Calculated properties

[r²SCAN+rVV10] monoclinic RuNbO5 [P21/c]: density ρ = 5.83 g/cm^3, E_hull (compound itself excluded from the hull) = 18 meV per atom, cohesive energy per atom = 5.94 eV/atom
[r²SCAN] Fe2SnGe [P-3m1]: volume = 17.4 A^3/atom
[r²SCAN] CsKCu4F12 [I-4m2], (101) surface (remark: may be polar): surface energy σ = 0.38 J/m2
[r²SCAN] tetragonal Pa2GeS [P4/mmm]: shear modulus = 63.7 GPa, Young modulus = 163 GPa
[r²SCAN+rVV10] Ag2InAlTe4 [I-4]: formation energy per atom = -0.36 eV/atom
[r²SCAN] MnPdGa [P63/mmc]: maximum local moment m_max = 4.02 μ_B, μ_0M_s = 1.06 T, magnitude of the spin polarization at the Fermi level = 0.00 %, energy advantage of parallel spin alignment over the best alternative arrangement = 21 meV per magnetic atom
[r²SCAN] tetragonal Mn2Ti5N8 [I4/mmm]: total magnetic moment per atom = 0.47 Bohr magnetons per atom
[r²SCAN+rVV10] monoclinic TaNb2Te5 [C2/m] (remark: the magnetic order is undecided): maximum local moment m_max = 0.33 μ_B, μ_0M_s = 0.00 T, magnitude of the spin polarization at the Fermi level = 0.00 %, energy advantage of parallel spin alignment over the best alternative arrangement = 0.0 meV per magnetic atom
[r²SCAN+U] rhombohedral CaMg2VO4 [R-3m]: density ρ = 4.01 g/cm^3, E_hull (compound itself excluded from the hull) = 78 meV per atom
[r²SCAN+U+rVV10] monoclinic SnV2O5 [P21/c]: volume = 10.8 A^3/atom
[r²SCAN+rVV10] orthorhombic SbTe3 [Cmcm]: density ρ = 6.75 g/cm^3, E_hull (compound itself excluded from the hull) = 145 meV per atom, cohesive energy per atom = 2.51 eV/atom, DOS at EF = 0.52 per eV per atom
[r²SCAN] Cu3GeO5 [P-1]: maximum local moment m_max = 0.70 μ_B, μ_0M_s = 0.03 T, energy advantage of parallel spin alignment over the best alternative arrangement = -47 meV per magnetic atom
[r²SCAN] triclinic LaCu5Si [P-1]: computed band gap = 0.00 eV
[r²SCAN] trigonal CoNi [P-3m1]: maximum local moment m_max = 1.96 μ_B, μ_0M_s = 1.40 T, magnitude of the spin polarization at the Fermi level = 72 %, energy advantage of parallel spin alignment over the best alternative arrangement = 16 meV per magnetic atom [experiment: CoNi (Fm-3m): ordered moment 1.8 μB (for Co, neutron diffraction), saturation moment per atom 1.2 μB (extrapolated to 0 K and infinite field, magnetic induction)]
[r²SCAN] monoclinic Pt8ReO4(PO4)(SO4)6 [P2]: computed band gap = 0.59 eV
[r²SCAN] Al7C [R-3], no spin: formation energy per atom = 0.16 eV/atom
[DD-RSH-CAM with spin-orbit coupling] monoclinic Ba(BF4)F [P21]: computed band gap = 14.05 eV
[r²SCANh] tetragonal Mn4GeSe2 [I4/mmm]: computed lowest direct bandgap = 1.68 eV, density ρ = 4.78 g/cm^3, E_hull (compound itself excluded from the hull) = 28 meV per atom
[r²SCAN+rVV10] monoclinic Nb2Se5 [P21/m]: volume = 22.2 A^3/atom
[r²SCAN] hexagonal TiNb3S6 [P6322]: density ρ = 4.73 g/cm^3, cohesive energy per atom = 5.64 eV/atom, DOS at EF = 0.033 per eV per atom
[r²SCAN] Ni5Pd3 [P4/mmm]: density ρ = 10.36 g/cm^3, E_hull (compound itself excluded from the hull) = 48 meV per atom, cohesive energy per atom = 4.41 eV/atom, DOS at EF = 1.10 per eV per atom
[r²SCAN] monoclinic LaCr3 [C2/m]: total magnetic moment per atom = 0.00 Bohr magnetons per atom
[r²SCAN+rVV10] hexagonal Ti2OSe2 [P63/m]: volume = 17.9 A^3/atom
[r²SCAN+rVV10] TiMn3RuP4 [C2/m]: density ρ = 5.80 g/cm^3, E_hull (compound itself excluded from the hull) = 84 meV per atom, cohesive energy per atom = 4.73 eV/atom, DOS at EF = 0.40 per eV per atom
[r²SCAN+rVV10] triclinic Br2O3 (dibromine trioxide) [P-1]: density ρ = 3.70 g/cm^3, E_hull (compound itself excluded from the hull) = 321 meV per atom, cohesive energy per atom = 2.02 eV/atom
[r²SCAN+rVV10] tetragonal ScInSe3 [I4mm]: formation energy per atom = -1.09 eV/atom
[r²SCAN+rVV10] orthorhombic LaNiCu2 [Pmma]: formation energy per atom = -0.18 eV/atom
[r²SCAN] rock-salt MgSe [Fm-3m]: shear modulus = 47 GPa, Young modulus = 113 GPa
[r²SCAN] tetragonal molybdenum monoboride(0 0 1) slab: surface energy σ = 2.90 J/m2
[r²SCAN] orthorhombic Hf3MoN6 [Ibca]: total magnetic moment per atom = 0.00 Bohr magnetons per atom
[r²SCAN] orthorhombic Mg3B2N4 [Pmm2]: density ρ = 2.95 g/cm^3, E_hull (compound itself excluded from the hull) = 184 meV per atom, cohesive energy per atom = 5.02 eV/atom
[r²SCAN] CoPtAl [Cmcm]: energy gain ΔE of the spin-spiral (SS) state vs. the lowest collinear state = 0.0 meV per magnetic atom, magnitude of the spin-spiral wave vector q = 0 ° per nm, angle away from parallel or antiparallel alignment for the spiral's nearest rotating spins = 0.00 degrees